We ran DFT (PBEsol) on PtNiPb2O6 (R3) and found that its density of electronic states g(E) within roughly 0.2 eV on either side of the Fermi level is 0.542 states/eV per atom, its spin polarization near the Fermi level is -18.65 % and its maximum spin magnetic moment on a single atom is 1.144 μB.

We ran DFT (r2SCAN) on Sc2AgZn (Pmma) (+0.5% isotropic strain within the (001) plane) and found that its density of electronic states g(E) within roughly 0.2 eV on either side of the Fermi level is 0.710 states/eV per atom, its strain energy E_s is 0.487 meV atom⁻¹ and its average of the two in-plane principal stresses (tension taken as positive) is 0.799 GPa.

When Ca4AgGeN2 (Amm2) is calculated with DFT (PBEsol), the density of electronic states g(E) within roughly 0.2 eV on either side of the Fermi level is 0.208 states/eV per atom.

We ran DFT (r2SCAN) on Ti2FeIr2CuGa2 (P-4m2) (-1.5% biaxial strain parallel to (001), zero out-of-plane strain) and found that its density of electronic states g(E) within roughly 0.2 eV on either side of the Fermi level is 0.370 states/eV per atom, its spin polarization near the Fermi level is 15.88 % and its maximum spin magnetic moment on a single atom is 1.889 μB.

We ran DFT (r2SCAN) on CoRh (Pnma) and found that its density of electronic states g(E) within roughly 0.2 eV on either side of the Fermi level is 0.748 states/eV per atom, its spin polarization near the Fermi level is -57.07 % and its maximum spin magnetic moment on a single atom is 2.131 μB.

We ran mBEEF on Mo2Cu3Ni3 (P-6m2) (+2.4% shear deformation between [0001] and [11-20]) and found that its density of electronic states g(E) within roughly 0.2 eV on either side of the Fermi level is 1.235 states/eV per atom.

When RhCuAl4 (C2/m) is calculated with DFT (PBEsol), the density of electronic states g(E) within roughly 0.2 eV on either side of the Fermi level is 0.294 states/eV per atom.

We ran DFT (PBEsol) on LaFeSi3 (I4mm) (-3% [110] uniaxial strain) and found that its density of electronic states g(E) within roughly 0.2 eV on either side of the Fermi level is 0.444 states/eV per atom, its strain energy E_s is 9.304 meV atom⁻¹ and its σ_uniaxial (tensile > 0) is -6.115 GPa.